DFT results

formula	system	theory	remark	result
pristine monoclinic HfO2(001)	surface Hf atom (bonded to 4 O, and to O of the adsorbate; 0.9 Å below the adsorbate-free surface's top heavy atom) beside intact adsorbed iPrOH, adsorbed at an areal density of 0.95/nm²	HSE06 ΔSCF on r2SCAN+rVV10 geometries	its lab check passed, but had no case like this; the surface is metastable, as it has a lower form; its calibration, in a metal, may not carry over; at best metastable, as a reacted form is lower; a bond of the surface opens; less sure for a transition metal in a compound	core-level Hf 4f7/2 binding energy (from the vacuum level of the adsorbate-free surface, calibrated to one measured line) 22.39 eV
first transition state in the aqueous cleavage of the Si-C bond of Si(OSiH3)2(OH)-CH3 (a cluster model of a low-k organosilicate) by two HF	3 further explicit waters, etchant at 1 mol/L, its parts already together, associative path; at this point: Si-F forms and H transfer	ωB97M-V/SMD//B3LYP-D4	-	Si-C Wiberg bond order (bond to the leaving group) 0.80; intrinsic atomic orbital charge on the central Si 1.80 e; intrinsic atomic orbital charge on the leaving C -0.91 e; Si-F Wiberg bond order (forming bond) 0.23
unmodified silver (111)	ordered monolayer of the phosphonic acid C12H24F3O3P (R-PO(OH)2 → RPO3H* + ½ H2, R = 12,12,12-trifluorododecyl), surface density 3.97 molecules per nm², 2 in each cell	BEEF-vdW on rev-vdW-DF2 geometries	not checked against measurements	reaction energy per molecule (from the uncoated surface and the gas, negative if favourable) -1.60 eV; work function of the uncoated surface 4.67 eV
bare rutile GeO2(110)	ordered monolayer of the carboxylic acid C9H18O2 (R-COOH → RCOO* + H*, R = octyl, H* on a surface anion), 3.74 molecules per nm², 2 per cell	rev-vdW-DF2	this kind of calculation missed its lab check; sensitive to the slab's thickness; such tilts were far too large	mean tilt of the tails from the surface normal 49.5 degrees